Calculated properties

Compound & Symmetry & Case & Method & Result \\
\hline
Na2Li2SrP2 & R-3m & - & HSE12s & computed E_g^dir 1.880 eV \\
W2Mo2S5Te3 & Pm, monoclinic & neutral W_Mo defect (next to 4 S and 2 Te), calculated in a cell of 24 atoms & HSE06 & computed width of the largest electronic gap close to E_F 1.026 eV; computed occupied-unoccupied gap 1.026 eV \\
Hf2VSnS8 & P2/m & sheet, 2 layers & r2SCAN+D3(BJ) & ⟨d_NN⟩ 2.459 angstrom; thickness t measured between outermost atomic centres 9.076 angstrom; mean interlayer distance 5.898 angstrom \\
HgPH3 & P2_1/m, monoclinic & isolated sheet, 2-layer & HSE06 & electron affinity χ 2.65 eV \\
MgZr4Cu & P4/mmm, tetragonal & Ca_Mg defect, site fraction 1/4 & r²SCAN & D(E) averaged from about 0.4 eV below to about 0.4 eV above E_F 0.802 states/eV per atom \\
Mg3CdZn2O6 & P-4m2, tetragonal & Cu_Mg defect (site 2 of 2), site fraction 1/12 & r²SCAN & unit-cell edge length a 3.299 angstrom; unit-cell edge length c 13.74 angstrom; mean dopant–neighbour distance over the 4 closest atoms 1.985 angstrom; volumetric strain based on volume per atom -0.206 % \\
Pu(100) surface & Fddd, orthorhombic & 9.6-Å-thick slab & HSE06 & D(E) averaged from about 0.2 eV below to about 0.2 eV above E_F 0.962 states/eV per atom \\
NbVS5 & P2_1/m, monoclinic & - & rVV10 & lowest zone-centre optic mode frequency (negative when imaginary) 83.98 cm⁻¹ \\